DFT results

| Crystal | System | Method | Remark | Mean anion displacement relative to the cations [Å] | Mean effective charge of an anion over its switching displacement [e] |
|---|---|---|---|---|---|
| polar orthorhombic (Pca21) HfO2 with Sn on 18.8% of the cation sites | stress-free, one quasi-random Hf26Sn6O64 cell, uniform polarization reversal with oxygen crossing the cation planes, through Pbcm | r²SCAN+rVV10 | - | 0.737 | -2.07 |
| magnesium-doped Hf0.5Zr0.5O2 in the polar Pca2_1 phase, Mg on 3.12% of cation sites with compensating V_O on 1.56% of O sites | (111)-oriented film at -2% epitaxial strain, biaxial, one Zr16Hf15MgO63 special quasirandom structure, uniform switching through the t-phase | r²SCAN+rVV10 | the tetragonal structure is distorted | 0.556 | -1.97 |
| polar orthorhombic (Pca21) ZrO2 with Ba on 9.38% of the cation sites and compensating vacancies on 4.69% of the O sites | stress-free, one quasi-random Zr29Ba3O61 cell, uniform polarization reversal with oxygen crossing the cation planes, through Pbcm | r²SCAN+rVV10 | the polar phase is strongly distorted; includes an atom's hop to another site | 0.769 | -2.00 |
| Lu/Nb co-substituted Pca2₁ HfO2 (Lu on 3.12% of cation sites, Nb on 3.12% of cation sites) | zero stress, single Hf30LuNbO64 SQS, homogeneous polarization switching via Pbcm, O ions crossing the cation planes | r²SCAN+rVV10 | - | 0.690 | -2.04 |
| polar orthorhombic (Pca2_1) Hf0.5Zr0.5O2, Sn on 6.25% of cation sites, uncompensated O vacancies on 1.56% of O sites | stress-free, one SQS (Hf15Zr15Sn2O63), homogeneous switching, polar layers become spacers and spacers become polar | r²SCAN+rVV10 | - | 0.546 | -1.96 |
| polar orthorhombic (Pca21) Hf0.5Zr0.5O2 with uncompensated vacancies on 1.56% of the O sites | stress-free, one quasi-random Hf16Zr16O63 cell, uniform polarization reversal with oxygen crossing the cation planes, through Pbcm | r²SCAN+rVV10 | - | 0.691 | -2.03 |
| Pca2_1 HfO2:(La,Sc) with 3.12% La and 3.12% Sc on the cation sublattice and 1.56% charge-compensating V_O on the O sublattice | zero stress, single Hf30LaScO63 SQS, homogeneous polarization switching via Pbcm, O ions crossing the cation planes | r²SCAN+rVV10 | - | 0.685 | -2.05 |
| w-Al0.67Sc0.33N:La with La at 16.7% of cation sites | (0001) film, -1% biaxial strain, Al24Sc16La8N48 SQS cell, homogeneous polarization switching via the h-BN-like structure | r²SCAN+rVV10 | - | 1.101 | -2.97 |